DFT results

| crystal | space group | case | theory | shortest interatomic distance to Mn at the core in charge state +1 [angstrom] | Löwdin atomic charge of Mn at the dislocation core (defect charge state +1) [e] | Hirshfeld moment on the Mn atom at the dislocation core (q = +1) [Bohr magnetons] | distance from the dislocation core center to the most stable site, q = +1 [angstrom] | percentage excess in Voronoi volume, in the pristine core, at its preferred site in charge state +1 [%] |
|---|---|---|---|---|---|---|---|---|
| GaN | P6₃mc | Ga-site Mn at a c-type TSD, b = [0001], u = [0001], lowest-energy core of those found, linear defect density 1/(10.4 Å) | DFT-r2SCAN | 1.83 | 1.14 | 2.90 | 1.6 | 7.6 |